Computed values

At the LC-ωPBE-D3(BJ)/SMD//B3LYP-D4 with no outer waters level, the aqueous conversion of [Ni(HO2)(H2O)5]⁺ (octahedral, triplet, ligand bound by 1 O, protonated at O) to [Ni(HO2)(H2O)4]⁺ (square pyramidal, triplet, ligand bound by 1 O, protonated at O) (balanced by liquid water; ligand, in any protonation state: peroxide) (remark: not checked against measurements) shows a standard Gibbs free energy change at 25 °C of 13.0 kJ/mol.

At the PBE0-D3(BJ)//ωB97X-D3(BJ) level, the gas-phase dissociative electron attachment e⁻ + HfH(iPr)3 → Hf(iPr)3 + H⁻ (remark: not checked against measurements) shows an E_th (thermochemical, 0 K) of 2.87 eV.

At the HISS level, interstitial O in amorphous In-Zn-O with an In/Zn atomic ratio of 1/1 (at a site where it rests at charge 0 as a peroxide ion, with O bonded to Zn at 1.98 Å, Zn at 2.10 Å, In at 2.62 Å, and O bonded to Zn at 2.03 Å, In at 2.11 Å) (remark: a learned potential made the glass; not checked against measurements, and a related check on crystals missed; one site in one model) shows a (2-/0) CTL below the CBM of 0.93 eV and a (2-/0) CTL above the VBM of 1.82 eV.

According to HSE06, a-In-Ga-Zn-O (In:Ga:Zn = 1:3:2) containing an O_i defect (site forming a peroxide in charge state 0, one O bonded to Ga (1.89 Å) and In (2.13 Å), the other to Ga (1.93 Å) and In (2.55 Å), Fermi level at the CBM, relative to ½O2) (remark: a learned potential made the glass; not checked against measurements, and a related check on crystals missed; one site in one model) has an E^f (q = 0) of 1.10 eV and an E^f (q = -2) of -1.34 eV.

According to one-shot HSE06 on r2SCAN+rVV10 orbitals and geometries, an unsupported 5-cation-layer (111) slab cleaved from ferroelectric o-HfO2 (Pca21) (c as the polar axis, biaxial strain of +1.5%, OH⁻/H⁺ adsorbed on the positive/negative polar surfaces, 1 each per 46 Å²) (remark: this method missed its lab check; sensitive to the arrangement of H; the k-mesh can miss a band edge) has an ionization energy from the bulk VBM at the positive polar surface of 7.76 eV and a depth of the bulk valence band maximum below the vacuum level of the negative polar face of 7.14 eV.

According to rev-vdW-DF2, Mo_5 on 2D hexagonal BN (monolayer) (before reaction with the surface) (remark: the same calculation in r2SCAN+rVV10 missed its lab check) has an energy of the heaped or upright form less the flat-lying form of -1.41 eV.

According to r2SCAN+rVV10, a C atom (in C9H9O3Ru; bonded to 2 H, C and Ru) of the adsorbed product of the step Ru(dmbd)(CO)3 → C9H9O3Ru* + H* (Ru(dmbd)(CO)3 dissociates at a C-H bond of one of the diene's methyls; dmbd = 2,3-dimethylbutadiene) on adsorbate-free Ru(0001) (adsorbed at an areal density of 0.99/nm²) (remark: the product may have lower forms) has a shortest C–H bond length of 1.08 Å, a longest C–H bond length of 1.12 Å, a bond length d(C-C) of 1.47 Å, an interatomic distance between bonded C and Ru atoms of 2.17 Å and a height h above the top non-H atom of the adsorbate-free slab of 2.5 Å.

According to transition-state theory on r2SCAN+rVV10, tetrakis(dimethylamido)hafnium adsorbed on a full inhibitor layer of trichloro(propyl)silane (bound by Si(nPr)Cl3 + H* → SiC3H7Cl2* + HCl; 2.6 per nm²) on amorphous Si3N4 with 4.3 NH2 and 4.3 NH per nm² (1.16 nm² cell, gas at 10 Pa) (remark: not checked against measurements; one patch of a glass that a learned potential made; the slab has a lower form; with estimated vibrations) has a log10(equilibrium coverage) of the molecularly adsorbed species at 250 °C, as a fraction of sites and with reactions neglected of -8.5.

At the r²SCAN level, P substituting for Si at the (110) twin boundary in MnP-type NiSi (substituting on the most open Si site, one solute atom per 0.68 nm²) (remark: not checked against measurements) shows an energy change on moving the solute from a substitutional site in bulk NiSi to the segregation site of -0.10 eV.

According to PBEsol, Hf0.25Zr0.75O2 (Pca2₁) doped with Ge at 6.25% of the cation sublattice (stress-free, one Zr23Hf7Ge2O64 SQS, homogeneous ferroelectric reversal, oxygen shifting across the cation planes via the Pbcm phase) (remark: the same calculation in r2SCAN+rVV10 missed its lab check; real films switch at far lower fields) has an intrinsic coercive field from max. dE/dP along the path, forward switching of 16.9 MV/cm and an intrinsic E_c from the steepest slope of the path (backward) of 17.0 MV/cm.

At the rev-vdW-DF2 level, SiClN(C(CH3)(NCH3))(CH3) adsorbed on the mixed Co/Si-terminated CoSi(100) surface shows a minimum bond length from adsorbed-species nitrogen to surface cobalt of 1.94 Å, a minimum bond length from adsorbed-species nitrogen to surface silicon of 1.99 Å, a minimum bond length from adsorbed-species silicon to surface cobalt of 2.15 Å, a shortest bond from adsorbate Si to surface Si of 2.51 Å, a longest C–N bond in the adsorbed species of 1.48 Å and a length of the C–C bond in the adsorbed state of 1.50 Å.

At the ωB97M-V/SMD//B3LYP-D4 level, the aqueous SiH3-NHSiH3 + H2O reaction (Si–N cleavage, cluster model of hydrogen-rich nitride or polysilazane) (associative route in pure H₂O, 3 explicit waters in addition to the reactants) (remark: this method missed its lab check) shows a G_rel of the reactant complex (RC) at 25 °C, with the infinitely separated reactants set to zero of 22.0 kJ/mol, a ΔG(separated reactants → TS1) for Si-O formation with 4 H transfers at 25 °C of 99.1 kJ/mol, a G(first intermediate, adduct) − G(separated reactants) at 25 °C of 8.5 kJ/mol, a Gibbs free energy of TS2 (Si–O bond formation) relative to the separated reactants at 25 °C of 89.7 kJ/mol, a Gibbs energy ΔG of the 2nd intermediate (addition complex) relative to the infinitely separated reactants at 25 °C of 73.9 kJ/mol and a ΔG of the product complex vs. separated reactants (25 °C) of -4.2 kJ/mol.